amorphous In-Ga-Zn oxide (In:Ga:Zn = 10:1:1), O atom (of a hydroxyl; neighbours In at 2.14 Å (which has 5 O), In at 2.17 Å (6 O); H at 0.966 Å; 0.97 Å from the defect) at interstitial H (charge +1; as a hydroxyl; nearest metals In at 2.8 Å, Zn at 2.8 Å, In at 2.9 Å, Ga at 3.4 Å and In at 3.7 Å)
functional: r2SCAN with a full core hole
remark: such values missed their lab check; a learned potential made the glass; includes a lasting rearrangement of the glass
O K-edge absorption onset shift relative to the same atom without the defect: 1.29 eV
O K-edge XANES centroid shift (same atom, with defect minus without): 1.08 eV

amorphous Ga-Zn mixed oxide with a molar Ga-to-Zn ratio of 5:1, O atom (neighbours Ga at 1.84 Å (which has 4 O), Ga at 2.01 Å (4 O), Zn at 2.05 Å (5 O), Ga at 2.23 Å (5 O); 2.58 Å from the defect) at an O vacancy (charge +2; the missing O was bonded to 3 Ga; nearest metals Ga at 2.1 Å, Ga at 2.6 Å, Ga at 2.7 Å, Ga at 2.9 Å and Ga at 3.8 Å)
functional: r2SCAN with a full core hole
remark: such values missed their lab check; a learned potential made the glass; includes a lasting rearrangement of the glass
O K-edge absorption onset shift relative to the same atom without the defect: -0.53 eV
O K-edge XANES centroid shift (same atom, with defect minus without): -0.39 eV

amorphous Ga-Zn mixed oxide with a molar Ga-to-Zn ratio of 1:2, O atom (of a hydroxyl; neighbours Zn at 1.87 Å (which has 4 O), Zn at 1.93 Å (4 O); H at 0.972 Å; 0.97 Å from the defect) at interstitial H (charge +1; as a hydroxyl; nearest metals Zn at 2.4 Å, Zn at 2.5 Å, Ga at 2.6 Å, Zn at 2.7 Å and Ga at 3.4 Å)
functional: r2SCAN with half a core hole
remark: such values missed their lab check; a learned potential made the glass; includes a lasting rearrangement of the glass
O K-edge absorption onset shift relative to the same atom without the defect: 2.53 eV
O K-edge XANES centroid shift (same atom, with defect minus without): 1.34 eV

amorphous Ga-Zn oxide (Ga:Zn = 2:1), O atom (of a hydroxyl; neighbours Ga at 1.89 Å (which has 4 O), Ga at 2.14 Å (5 O); H at 0.979 Å; 0.98 Å from the defect) at interstitial H (charge +1; as a hydroxyl; nearest metals Ga at 2.3 Å, Ga at 2.6 Å, Ga at 2.7 Å, Ga at 3.1 Å and Ga at 3.3 Å)
functional: r2SCAN with half a core hole
remark: such values missed their lab check; a learned potential made the glass; includes a lasting rearrangement of the glass
O K-edge absorption onset shift relative to the same atom without the defect: 1.24 eV
O K-edge XANES centroid shift (same atom, with defect minus without): 1.01 eV